compound  space group  system  theory  remark  result
tBuCOOH adsorbed on hydroxylated α-Al2O3(0001), with 15.3 bridging OH per nm²  -  coverage 0.73 per nm², intact  RPBE-D3//r2SCAN+rVV10  not checked against measurements  energy of adsorption, negative when adsorption is favorable -1.02 eV
NiAl  Pm-3m, No. 221  under a constant hydrostatic pressure of 4 GPa, in tension along [111], other stresses relaxed, stress and strain counted from the hydrostatic state  DFT (PBEsol)  -  tensile Cauchy stress σ at a strain of 1% 3.10 GPa; tensile Cauchy stress σ at a strain of 2.5% 7.24 GPa; tensile Cauchy stress σ at a strain of 5% 13.0 GPa; tensile Cauchy stress σ at a strain of 7.5% 17.5 GPa; tensile Cauchy stress σ at a strain of 10% 20.7 GPa; tensile Cauchy stress σ at a strain of 12.5% 23.0 GPa
rock salt TiN  -  C_N defect  DFT (r2SCAN)  not checked against measurements  triply degenerate eigenvalue of the elastic dipole tensor (> 0 for dilatation of the crystal) 2.3 eV
wurtzite BeO  P63mc  interstitial F, charge -1, no free-carrier scattering, 1e20 defects/cm³  r2SCAN + T-matrix and Boltzmann transport  this method missed its lab check on dopants that give free carriers; the defect's scattering is probably a little low  mean phonon-defect scattering rate τ⁻¹ at 3 THz from the force-constant perturbation VK alone 2.4 ns⁻¹; mean phonon-defect scattering rate τ⁻¹ at 4 THz from the force-constant perturbation VK alone 8.7 ns⁻¹; mean phonon-defect scattering rate τ⁻¹ at 6 THz from the force-constant perturbation VK alone 64 ns⁻¹; mean phonon-defect scattering rate τ⁻¹ at 8 THz from the force-constant perturbation VK alone 220 ns⁻¹; mean phonon-defect scattering rate τ⁻¹ at 12 THz from the force-constant perturbation VK alone 170 ns⁻¹; mean phonon-defect scattering rate τ⁻¹ at 16 THz from the force-constant perturbation VK alone 190 ns⁻¹
gaseous Sn(SiClF2)Cl3  -  -  ωB97X-D3(BJ)  -  dipole moment μ 1.81 D
4H polytype of SiC (P6₃mc) with bismuth substituted for 2.78% of its carbon atoms (1.3×10²¹ dopants per cm³)  -  periodic array of neutral dopants, site beside 4 Si (hexagonal), at the undoped r2SCAN lattice, a competing form, moved to the site beside 4 Si (quasi-cubic), site symmetry 3m  DFT (r2SCAN)  not checked against measurements  ΔE relative to the most stable form with 3m site symmetry 0.07 eV; mean bond distance between the bismuth atom and its first neighbours 2.342 angstrom; shortest nearest-neighbour bond length at the bismuth atom 2.340 angstrom; maximum nearest-neighbor (NN) distance d_max of Bi 2.349 angstrom; displacement Δr of Bi relative to the host lattice site 0.07 angstrom; magnetic moment per dopant atom 0.19 Bohr magnetons
monoclinic Ga2O3  -  Cu_Ga defect, on the Ga site with 6 O neighbours at a mean 2.00 Å, net spin 2 μB at charge 0 and 1 μB at charge -1  DD-r2SCAN  the host also self-traps holes; such barriers missed their lab check, and real ones can be far lower  classical barrier for hole capture at charge state -1 (configuration-coordinate diagram) 0.79 eV; activation barrier for capture of a hole at charge -1, Marcus model 0.59 eV
beta-MoNi4  -  r2SCAN structure  DFT (PBEsol)  -  mean Fermi velocity vF 2.27 ×10⁵ m/s
o-HfO2  Pca2_1, No. 29  H_i-H_i pair, charge +1, spin 1/2, about C1 symmetry, nucleus: Hf with 7 O at 2.05 to 2.22 Å, 4.63 Å from the atom with the most spin  hybrid DFT (HSE06)  this charge is never the stable one; the electron may be partly the host's own  integrated spin magnetization in the atom's Voronoi volume 0.013 electrons; atomic s spin population ρs (PAW sphere) 0.001 electrons; p contribution to the site's PAW-sphere spin magnetisation 0.001 electrons; atomic d spin population ρd (PAW sphere) 0.011 electrons
CH2CCH2* + O* -> CH2CCH* + OH* on Ir (211)  -  -  r2SCAN+rVV10//rev-vdW-DF2  not checked against measurements  energy of reaction with all species adsorbed separately -0.37 eV
a-In–Ga–Zn–O with cation ratio In:Ga:Zn = 4:2:3  -  O atom (of a hydroxyl; neighbours In at 2.14 Å (which has 5 O), In at 2.22 Å (6 O); H at 0.974 Å; 0.97 Å from the defect) at interstitial H (charge -1; as a hydroxyl; nearest metals In at 2.6 Å, In at 2.7 Å, In at 3.0 Å, Zn at 3.0 Å and In at 3.2 Å)  DFT (r2SCAN)  not checked against measurements; a learned potential made the glass; metals trap two of the electrons, and in HSE06 such forms are almost never as stable as charge +1; without the cell's charged background, about 0.2 eV higher per unit of positive charge; with the core hole its sign may differ  initial-state O 1s binding energy relative to the average for oxygen in the defect-free film 0.50 eV; ΔEB(O 1s, initial state) with respect to the same site in the defect-free cell 1.10 eV
InSb-I  -  H_Sb defect, in the growth that favours it most, with chemical potentials relative to the elements of -0.71 eV for H and -0.41 eV for Sb  r2SCAN+rVV10 with HSE06 band edges  an unsure finite-size correction; not checked against measurements  formation energy E_f of the defect with charge 0 for a Fermi level at the top of the valence band 2.89 eV; formation energy E_f of the defect with charge -1 for a Fermi level at the top of the valence band 3.59 eV; formation energy E_f of the defect with charge -2 for a Fermi level at the top of the valence band 4.14 eV
perovskite SrTiO3  -  stress-free, space group I4/mcm, pseudocubic axes a ≤ b ≤ c, single domain at 0 K and fixed strain  DFT-LDA  the same calculation in r2SCAN+rVV10 missed its lab check; functionals disagree on whether it's polar; the soft mode is very sensitive to the pseudopotentials; omits the quantum motion that keeps real SrTiO3 non-polar  c-axis relative permittivity between −1 and +1 MV/cm 195; polarization change ΔP along c under an applied field of 1 MV/cm 17.18 μC/cm2; energy storage density at 1 MV/cm along c 5.92 J/cm³
near-interface hydrogen interstitial in HfO2/SiO2/strained Si0.75Ge0.25(001) (lattice-matched in plane to Si)  -  0.7 Å into the amorphous SiO2 from interface 4, the lower (001) face of Si0.75Ge0.25 against SiO2, bonded to 1 O at charge +1, bonded to 1 Si at charge -1, Fermi level at the VBM of Si0.75Ge0.25, against H2 molecules  DFT (r2SCAN)  one site in one model; not converged with the cell's size; its depth differs with its charge; not checked against measurements  formation energy, charge state -1 0.28 eV
Si0.5Ge0.5(100)-(2×1), with one H on each dimer atom  -  band of the bend of SiH bonded to two Ge and Si (4 modes per cell) at the reacting site before the step Si-H* + Hf(NMe2)4 → Si-Hf(NMe2)3* + HNMe2, 1.2 nm² cell  rev-vdW-DF2  not checked against measurements; one random arrangement of the alloy  integrated IR absorption intensity per cell, polarised along the surface normal 0.4 km/mol
interstitial H in amorphous In-Ga-Zn oxide (In:Ga:Zn = 1:1:4)  -  charge -1, with H bonded to Zn at 1.59 Å, Zn at 2.25 Å, and 2.54 Å from the nearest O  DFT (r2SCAN)  a learned potential made the glass; this method's wavenumbers just missed their lab check  wavenumber of the stiffest harmonic H mode 1544 cm⁻¹; Bader charge of H -0.41 e
dissociative electron attachment to gas-phase Hf(NCO) giving NCO⁻ and Hf  -  -  B2GP-PLYP-D3(BJ)//ωB97X-D3(BJ)  not checked against measurements; an atom's spin-orbit lowering may be too small  thermodynamic threshold energy at 0 K 1.82 eV
ZrSiO4  I41/amd  interstitial W  hybrid DFT (HSE06)  a lower state may be missing; spin-orbit coupling matters here, and is left out; less sure for a partly filled d or f shell; an unsure finite-size correction; the host's gap may be too narrow; this method missed its lab check  (5+/6+) charge transition level above the VBM 1.38 eV; (5+/6+) charge transition level below the CBM 5.07 eV
clean Cu(111) compared with amorphous SiO2 with an OH density of 4.1 nm⁻²  -  initial uptake of Hf(NO3)4 after the inhibitor acetic acid (100 Pa; a full layer wherever it stays), precursor at 10 Pa  transition-state theory on rev-vdW-DF2//r2SCAN+rVV10 (no better than guessing on published processes)  this method missed its lab check on sticking probabilities; first steps on ideal surfaces, not a film's selectivity; one patch of a glass that a learned potential made; the slab has a lower form; this approach missed its lab check on selectivity; uptake on Cu(111) is rough  orders of magnitude by which uptake on Cu(111) is faster than on SiO2 at 150 °C -0.5
α-Si3N4  P31c  Be on Si's site, on the 6c site with 4 N neighbours at a mean 1.73 Å  DFT (r2SCAN)  -  Q_Bader(Be), q = 0 1.74 e; Q_Bader(Be), q = -1 1.74 e; Q_Bader(Be), q = -2 1.74 e
Si at the coincidence interface of Rh(111) with Si-terminated 3C-SiC(111)  -  one solute atom per 0.75 nm², matched at 4:3 surface cells, rotated by 30°, SiC strained by 0.7% and 0.7%  RPBE  not checked against measurements; an idealized interface, with no sites tried inside the SiC  segregation energy at the preferred site with respect to the substitutional position in bulk Rh (negative = exothermic) -0.11 eV
amorphous InGaZnO4 (cooled at 270 K/ps)  -  Ga atom (bonded to 5 O; 3.64 Å from the defect) at interstitial H (charge +1; as a hydroxyl; nearest metals Ga at 2.3 Å, Ga at 2.5 Å, In at 3.2 Å, Ga at 3.4 Å and In at 3.5 Å)  HSE06 on r2SCAN geometries  such values missed their lab check; a learned potential made the glass; includes a lasting rearrangement of the glass  gallium-71 quadrupolar coupling C_Q 9.7 MHz
HfZrO4  Pc, No. 7  O_i defect, polar orthorhombic phase, Hf and Zr in alternate (001) planes, charge -1, spin 1/2, about C1 symmetry, nucleus: Zr with 8 O at 2.07 to 2.51 Å, 2.11 Å from the atom with the most spin  PBEsol on HSE06 geometries  this charge is never the stable one; the isotropic part lacks core polarization  axial hyperfine parameter b of ⁹¹Zr (defined by A∥ = a + 2b) -0.96 MHz
alpha-quartz SiO2  P3221  Cu on Si's site, charge +1, spin 2, about C2 symmetry, nucleus: Si with 4 O at 1.60 to 1.65 Å, 3.08 Å from the atom with the most spin, mean of 2 alike  r2SCAN on HSE06 geometries  a lower, rearranged state exists; the isotropic part lacks core polarization  Si-29 contact hyperfine constant 4.86 MHz; axial spin-dipolar term b of the ²⁹Si A-tensor (A∥ = a_iso + 2b) -0.42 MHz